* TaHfInC [No. 164]: MS-PBEl DOS within ~0.2 eV of EF 0.260 states/eV per atom
* Ru2Si [No. 225]: GGA-PBEsol atomic volume 14.4 Å³ per atom
* A15 V3Ir, +3.6% biaxial strain in (111), no Poisson relaxation: HSE (remark: without LO-TO splitting) maximum zone-center phonon frequency (no LO-TO splitting) 292 cm^-1
* V4NbB4 [No. 87], with the lattice vectors of V4NbC4: WC DOS within ~0.2 eV of EF 0.482 states/eV per atom
* Cd2SO [P-4m2]: GGA-PBEsol maximum phonon frequency at Γ (simulation cell) 399.9 cm^-1
* In2Al5P3As4 [No. 160], uniaxial [0001] strain of -3%: GGA-PBEsol calculated band gap 1.11 eV
* C54 TiGe2 [No. 70], -1.5% [001] uniaxial strain, lateral dimensions fixed: GGA-PBEsol (remark: without LO-TO splitting) maximum zone-center phonon frequency (no LO-TO splitting) 338 cm^-1
* YInGa2N4 [I-4]: r²SCAN atomic volume 13.9 Å³ per atom
* InAlP2 [No. 115]: GGA-PBEsol (remark: without LO-TO splitting) maximum zone-center phonon frequency (no LO-TO splitting) 413 cm^-1
* BiSbSe3 [P21/m]: HSE calculated band gap 0.97 eV
* TaNb6In [No. 200]: SOGGA11 DOS within ~0.2 eV of EF 0.981 states/eV per atom
* B2 LiHg: GGA-PBEsol DOS within ~0.2 eV of EF 0.299 states/eV per atom, average vF 11.96 10⁵ m/s, arithmetic mean of the Voigt and Reuss shear moduli 19.82 GPa, modulus of elasticity (Hill average) 50.92 GPa, elastic stiffness coefficient c11 52.18 GPa, elastic stiffness coefficient c12 33.02 GPa